First-principles data

Q: What does ωB97M-V/SMD//B3LYP-D4 give for the cleavage of the Sc–O bond by H3PO4 in water for the Sc(OH)2(H2O)-OSc(OH)2(H2O) cluster model of Sc2O3 (with 3 extra explicit water molecules and 1 M etchant, route where the new group first attaches to the metal) (remark: this method missed its lab check; the metal has fewer neighbors than in many solids, so may react far more easily than its film; the metal may hold too few waters; ωB97M-V's barriers on metals are below measured ones; forms with a further bridge, which can be much lower, were left out)?
A: The ΔE‡_elec(gas) contribution to ΔG‡ (25 °C) is -9.4 kJ/mol, the solvation part of ΔG_act (continuum model, T = 25 °C) is 67.1 kJ/mol, the ΔZPE term of the free-energy barrier ΔG‡ at 25 °C is -12.1 kJ/mol, the thermal enthalpy contribution to the Gibbs free energy of activation at 25 °C is -1.5 kJ/mol and the -TΔS term in the Gibbs free energy barrier at 25 °C is 3.1 kJ/mol.

Q: What does ωB97M-V/SMD//B3LYP-D4 give for Si–Si oxidation by HO2⁻(aq) in silicon modeled as the Si(SiH3)F2-SiH3 cluster (1 extra explicit H2O, 1 M etchant, multistep oxidation) (remark: this method missed its lab check; with so few waters the barrier may be far off)?
A: The ΔE‡_elec(gas) contribution to ΔG‡ (25 °C) is 9.5 kJ/mol, the solvation part of ΔG_act (continuum model, T = 25 °C) is 19.8 kJ/mol, the ΔZPE term of the free-energy barrier ΔG‡ at 25 °C is -3.7 kJ/mol, the thermal enthalpy contribution to the Gibbs free energy of activation at 25 °C is -1.6 kJ/mol and the -TΔS term in the Gibbs free energy barrier at 25 °C is 3.4 kJ/mol.

Task: estimate the ωB97M-V/SMD//B3LYP-D4 result for peroxyacetic acid oxidation of the Ge-Ge bond in GeH(GeH3)(SiH3)-GeH3, a cluster model of SiGe, in water (concerted oxidation with 3 additional explicit waters, etchant concentration 1 mol L⁻¹) (remark: this method missed its lab check; B3LYP-D4 and ωB97M-V disagree, so the saddle may be misplaced; probably too high, as this functional overestimates saddles with a long O-O bond; ωB97M-V's barriers for Ge and SiGe are far above those from measured etch rates).
Answer: ΔE‡_elec(gas) contribution to ΔG‡ (25 °C) 142.1 kJ/mol, solvation part of ΔG_act (continuum model, T = 25 °C) -34.8 kJ/mol, ΔZPE term of the free-energy barrier ΔG‡ at 25 °C -3.0 kJ/mol, thermal enthalpy contribution to the Gibbs free energy of activation at 25 °C 6.0 kJ/mol and -TΔS term in the Gibbs free energy barrier at 25 °C 40.6 kJ/mol

Q: What does ωB97M-V/SMD//B3LYP-D4 give for the aqueous cleavage of the Si-N bond of Si(OSi(OH)3)(OH)2-NHSiH3 (a cluster model of nitride with silica on it) by H2PO4⁻ (explicit solvation by 3 further H2O, 1 mol dm⁻³ etchant, by an associative mechanism) (remark: this method missed its lab check; ωB97M-V's Si-N barriers are far below those from measured etch rates)?
A: The ΔE‡_elec(gas) contribution to ΔG‡ (25 °C) is 139.4 kJ/mol, the solvation part of ΔG_act (continuum model, T = 25 °C) is -104.3 kJ/mol, the ΔZPE term of the free-energy barrier ΔG‡ at 25 °C is 4.8 kJ/mol, the thermal enthalpy contribution to the Gibbs free energy of activation at 25 °C is -5.8 kJ/mol and the -TΔS term in the Gibbs free energy barrier at 25 °C is 12.5 kJ/mol.

Task: estimate the ωB97M-V/SMD//B3LYP-D4 result for the combined attack of H3PO4 and H3O⁺ on a Si(OSiH3)(OH)2-OH cluster representing SiO2 with Si–O bond rupture in aqueous medium (associative route in 1 M pre-associated etchant with 3 extra explicit solvent waters) (remark: this method missed its lab check).
Answer: ΔE‡_elec(gas) contribution to ΔG‡ (25 °C) -4.7 kJ/mol, solvation part of ΔG_act (continuum model, T = 25 °C) -0.2 kJ/mol, ΔZPE term of the free-energy barrier ΔG‡ at 25 °C 14.1 kJ/mol, thermal enthalpy contribution to the Gibbs free energy of activation at 25 °C -2.0 kJ/mol and -TΔS term in the Gibbs free energy barrier at 25 °C 60.5 kJ/mol

Q: What does ωB97M-V/SMD//B3LYP-D4 give for breaking of the Si-B bond in SiF3-BH3⁻ by OH⁻ in aqueous solution, with the anion as a cluster model of boron-doped silicon (explicit solvation by 3 further H2O, 1 mol dm⁻³ etchant, by an associative mechanism) (remark: this method missed its lab check; continuum solvation is poor at so high a charge)?
A: The ΔE‡_elec(gas) contribution to ΔG‡ (25 °C) is 321.2 kJ/mol, the solvation part of ΔG_act (continuum model, T = 25 °C) is -277.1 kJ/mol, the ΔZPE term of the free-energy barrier ΔG‡ at 25 °C is 9.4 kJ/mol, the thermal enthalpy contribution to the Gibbs free energy of activation at 25 °C is -6.3 kJ/mol and the -TΔS term in the Gibbs free energy barrier at 25 °C is 67.8 kJ/mol.

Task: estimate the ωB97M-V/SMD//B3LYP-D4 result for the GeH2(OH)-SiH3 + H2SO5 reaction in water (Ge–Si bond oxidation, cluster model of SiGe) (nonconcerted oxidation, 3 additional explicit H₂O, 1 M preformed etchant complex) (remark: this method missed its lab check; ωB97M-V's barriers for Ge and SiGe are far above those from measured etch rates).
Answer: ΔE‡_elec(gas) contribution to ΔG‡ (25 °C) 18.8 kJ/mol, solvation part of ΔG_act (continuum model, T = 25 °C) 5.2 kJ/mol, ΔZPE term of the free-energy barrier ΔG‡ at 25 °C 4.5 kJ/mol, thermal enthalpy contribution to the Gibbs free energy of activation at 25 °C -1.7 kJ/mol and -TΔS term in the Gibbs free energy barrier at 25 °C 56.1 kJ/mol

Q: What does ωB97M-V/SMD//B3LYP-D4 give for the cleavage of the Hf–O bond by HF in water for the HfF3-OHf(OH)3 cluster model of HfO2 (with 3 extra explicit water molecules and 1 M etchant, route where the new group first attaches to the metal) (remark: this method missed its lab check; the metal has fewer neighbors than in many solids, so may react far more easily than its film; the metal may hold too few waters; ωB97M-V's barriers on metals are below measured ones; forms with a further bridge, which can be much lower, were left out)?
A: The ΔE‡_elec(gas) contribution to ΔG‡ (25 °C) is 73.5 kJ/mol, the solvation part of ΔG_act (continuum model, T = 25 °C) is -5.9 kJ/mol, the ΔZPE term of the free-energy barrier ΔG‡ at 25 °C is -2.8 kJ/mol, the thermal enthalpy contribution to the Gibbs free energy of activation at 25 °C is -1.3 kJ/mol and the -TΔS term in the Gibbs free energy barrier at 25 °C is 2.1 kJ/mol.